Compound, Space group, Case, Theory, Result
K2SiAs2, Ibam, -, "a photovoltaic cell's simulation (drift-diffusion, with HSE06's gap and AMSET on r²SCAN's bands)", photovoltaic efficiency η under lamplight 6.37 %; PV cell fill factor in lamplight 73 %; short-circuit current per unit incident power under lamp illumination 130 mA/W; Voc under lamp light 0.67 V
Cu2CdGeTe2S2, C2, -, "a photovoltaic cell's simulation (drift-diffusion, with HSE06's gap and AMSET on r²SCAN's bands)", photovoltaic efficiency η under lamplight 8 %; PV cell fill factor in lamplight 60 %; short-circuit current per unit incident power under lamp illumination 426 mA/W; Voc under lamp light 0.31 V
chalcopyrite BeSiAs2, I-42d, -, "a photovoltaic cell's simulation (drift-diffusion, with HSE06's gap and AMSET on r²SCAN's bands)", photovoltaic efficiency η under lamplight 1.11 %; PV cell fill factor in lamplight 66 %; short-circuit current per unit incident power under lamp illumination 40 mA/W; Voc under lamp light 0.42 V
CdAlSbTe, R3m, "light: lamp, lifetime: 1, gap: G0W0, bands: semilocal", "a photovoltaic cell's simulation (drift-diffusion, with G0W0's gap and AMSET on r²SCAN's bands)", photovoltaic efficiency η under lamplight 30.4 %; Voc under lamp light 0.84 V; short-circuit current per unit incident power under lamp illumination 458 mA/W; PV cell fill factor in lamplight 79 %
InAlTeS2, Cmc21, -, "a photovoltaic cell's simulation (drift-diffusion, with HSE06's gap and AMSET on r²SCAN's bands)", photovoltaic efficiency η under lamplight 12.69 %; PV cell fill factor in lamplight 78 %; short-circuit current per unit incident power under lamp illumination 175 mA/W; Voc under lamp light 0.93 V
orthorhombic SiAs2, Pbam, -, "a photovoltaic cell's simulation (drift-diffusion, with HSE06's gap and AMSET on r²SCAN's bands)", photovoltaic efficiency η under lamplight 17.7 %; PV cell fill factor in lamplight 72 %; short-circuit current per unit incident power under lamp illumination 449 mA/W; Voc under lamp light 0.55 V
Cd2ZnSe2S, Cmc21, -, "a photovoltaic cell's simulation (drift-diffusion, with HSE06's gap and AMSET on r²SCAN's bands)", photovoltaic efficiency η under lamplight 22.2 %; PV cell fill factor in lamplight 80 %; short-circuit current per unit incident power under lamp illumination 279 mA/W; Voc under lamp light 1.00 V
HgZn3Te4, Pmn21, -, "a photovoltaic cell's simulation (drift-diffusion, with HSE06's gap and AMSET on r²SCAN's bands)", photovoltaic efficiency η under lamplight 16.7 %; PV cell fill factor in lamplight 70 %; short-circuit current per unit incident power under lamp illumination 466 mA/W; Voc under lamp light 0.51 V
CuGa2AsTe2, I-4m2, -, "a photovoltaic cell's simulation (drift-diffusion, with HSE06's gap and AMSET on r²SCAN's bands)", photovoltaic efficiency η under lamplight 1.84 %; PV cell fill factor in lamplight 39 %; short-circuit current per unit incident power under lamp illumination 455 mA/W; Voc under lamp light 0.10 V
Sc2Se3, Fddd, -, "a photovoltaic cell's simulation (drift-diffusion, with HSE06's gap and AMSET on r²SCAN's bands)", photovoltaic efficiency η under lamplight 3.6 %; PV cell fill factor in lamplight 60 %; short-circuit current per unit incident power under lamp illumination 195 mA/W; Voc under lamp light 0.31 V
CdZn4Se4S, Imm2, -, "a photovoltaic cell's simulation (drift-diffusion, with HSE06's gap and AMSET on r²SCAN's bands)", photovoltaic efficiency η under lamplight 11.8 %; PV cell fill factor in lamplight 83 %; short-circuit current per unit incident power under lamp illumination 114 mA/W; Voc under lamp light 1.25 V
Ba3In2O6, I4/mmm, -, "a photovoltaic cell's simulation (drift-diffusion, with HSE06's gap and AMSET on r²SCAN's bands)", photovoltaic efficiency η under lamplight 0.88 %; PV cell fill factor in lamplight 80 %; short-circuit current per unit incident power under lamp illumination 11 mA/W; Voc under lamp light 0.99 V
AgZn2GaS4, I-4, "light: lamp, lifetime: 1, gap: HSE06, bands: semilocal", "a photovoltaic cell's simulation (drift-diffusion, with HSE06's gap and AMSET on r²SCAN's bands)", photovoltaic efficiency η under lamplight 5.27 %; Voc under lamp light 1.40 V; short-circuit current per unit incident power under lamp illumination 46 mA/W; PV cell fill factor in lamplight 82 %
Ra3Bi2O6, I4/mmm, -, "a photovoltaic cell's simulation (drift-diffusion, with HSE06's gap and AMSET on r²SCAN's bands)", photovoltaic efficiency η under lamplight 5.7 %; PV cell fill factor in lamplight 56 %; short-circuit current per unit incident power under lamp illumination 393 mA/W; Voc under lamp light 0.26 V
Ag2BeSiTe4, I-4, -, "a photovoltaic cell's simulation (drift-diffusion, with HSE06's gap and AMSET on r²SCAN's bands)", photovoltaic efficiency η under lamplight 19.1 %; PV cell fill factor in lamplight 73 %; short-circuit current per unit incident power under lamp illumination 425 mA/W; Voc under lamp light 0.61 V
Sc2TeSe2, Fddd, "light: lamp, lifetime: 1, gap: HSE06, bands: semilocal", "a photovoltaic cell's simulation (drift-diffusion, with HSE06's gap and AMSET on r²SCAN's bands)", photovoltaic efficiency η under lamplight 0 %
Mg2ZnS3, Cc, -, "a photovoltaic cell's simulation (drift-diffusion, with HSE06's gap and AMSET on r²SCAN's bands)", photovoltaic efficiency η under lamplight 0 %
Mg3ZnTe4, P-43m, -, "a photovoltaic cell's simulation (drift-diffusion, with HSE06's gap and AMSET on r²SCAN's bands)", photovoltaic efficiency η under lamplight 4.1 %; PV cell fill factor in lamplight 84 %; short-circuit current per unit incident power under lamp illumination 33 mA/W; Voc under lamp light 1.49 V
wurtzite CdTe, P63mc, -, "a photovoltaic cell's simulation (drift-diffusion, with HSE06's gap and AMSET on r²SCAN's bands)", photovoltaic efficiency η under lamplight 14.85 %; PV cell fill factor in lamplight 69 %; short-circuit current per unit incident power under lamp illumination 468 mA/W; Voc under lamp light 0.46 V
CdAlAsSe, R3m, -, "a photovoltaic cell's simulation (drift-diffusion, with HSE06's gap and AMSET on r²SCAN's bands)", photovoltaic efficiency η under lamplight 26.59 %; PV cell fill factor in lamplight 79 %; short-circuit current per unit incident power under lamp illumination 365 mA/W; Voc under lamp light 0.93 V
GaAlSeS2, Cmc21, -, "a photovoltaic cell's simulation (drift-diffusion, with HSE06's gap and AMSET on r²SCAN's bands)", photovoltaic efficiency η under lamplight 0 %
chalcopyrite CdSiAs2, -, -, "a photovoltaic cell's simulation (drift-diffusion, with HSE06's gap and AMSET on r²SCAN's bands)", photovoltaic efficiency η under lamplight 19.31 %; PV cell fill factor in lamplight 72 %; short-circuit current per unit incident power under lamp illumination 473 mA/W; Voc under lamp light 0.56 V
NdZnAsO, P4/nmm, -, "a photovoltaic cell's simulation (drift-diffusion, with HSE06's gap and AMSET on r²SCAN's bands)", photovoltaic efficiency η under lamplight 3.53 %; PV cell fill factor in lamplight 58 %; short-circuit current per unit incident power under lamp illumination 110 mA/W; Voc under lamp light 0.55 V